Simulation summary

Formula & Case & Method & Remark & Lowest temperature of the ALD window (scanned from 50 to 400 °C) [°C] \\
\hline
thermal ALD of Rh on the Rh(211) surface from cyclopentadienylrhodium dicarbonyl and O₂ & doses: 10 Pa for 2 s then 100 Pa for 10 s, with 5 s purges & a mean-field microkinetic model on rev-vdW-DF2 (worse than guessing on published processes) & this model missed its lab check; every site acts as a step edge in the model; the precursor already loosens a ligand as it lands; the model has no sink for the precursor's carbon, so any that stays limits growth; crowding rests on a rough rule; saturation is unsure, as dense layers rebuild the surface; the precursor may go on decomposing, so the real window may end far lower; the film may be impure & 200 \\